Calculated properties

r²SCAN predicts that HfTiZr2O2 [Pm] (Pm order with 62% unlike pairs) has a lattice constant a of 5.112 Å, a lattice constant b of 3.186 Å, a lattice constant c of 5.504 Å, a density of 8.166 g/cm³ and a mean distance to the nearest neighbour of 2.253 Å.
r2SCAN+D3(BJ) predicts that C18H12N6NiS4 [P-1] has a lattice constant a of 7.329 Å, a lattice constant b of 8.843 Å, a lattice constant c of 9.294 Å, a density of 1.655 g/cm³, a mean distance to the nearest neighbour of 1.209 Å and a shortest distance from C to its first shell of neighbours of 1.080 Å.
r²SCAN predicts that Ag<sub>4</sub>Al<sub>3</sub>GaTe<sub>8</sub> [#8] (-4.5% uniaxial strain along [001]) has a lattice constant a of 12.91 Å, a lattice constant b of 8.891 Å, a lattice constant c of 8.504 Å, a density of 5.453 g/cm³, a mean distance to the nearest neighbour of 2.604 Å and a shortest distance from Ag to its first shell of neighbours of 2.719 Å.
r²SCAN predicts that CrFePt6 [P4/mmm] (under biaxial strain of +1.6% in the (110) plane) has a lattice constant a of 5.498 Å, a lattice constant c of 3.967 Å, a density of 17.71 g/cm³, a mean distance to the nearest neighbour of 2.741 Å, a shortest distance from Pt to its first shell of neighbours of 2.734 Å and a longest distance from Pt to its first shell of neighbours of 2.813 Å.
r²SCAN predicts that FeAg3F7 [Cmmm] has a lattice constant a of 7.425 Å, a lattice constant b of 10.64 Å, a lattice constant c of 3.902 Å, a density of 5.520 g/cm³ and a mean distance to the nearest neighbour of 2.068 Å.
r2SCAN+D3(BJ) predicts that SnCl<sub>3</sub>Br [#31] has a lattice constant a of 7.738 Å, a lattice constant b of 6.685 Å, a lattice constant c of 6.296 Å, a density of 3.110 g/cm³ and a mean distance to the nearest neighbour of 2.328 Å.
HSE gives N-Nb2O5 [C2/m] (+1% biaxial strain in the (001) plane) a lattice constant a of 28.94 Å, a lattice constant b of 3.822 Å, a lattice constant c of 17.66 Å, a density of 4.438 g/cm³, a mean distance to the nearest neighbour of 1.853 Å and a shortest distance from O to its first shell of neighbours of 1.737 Å. When unstrained Nb2O5 (phase not stated) is measured, the density is 4.47 g/cm³ (given as specific gravity).
r²SCAN predicts that VCr7 [I4/mmm] has a lattice constant a of 4.021 Å, a lattice constant c of 11.40 Å, a density of 7.476 g/cm³, a mean distance to the nearest neighbour of 2.458 Å, a shortest distance from V to its first shell of neighbours of 2.473 Å and a longest distance from V to its first shell of neighbours of 2.473 Å.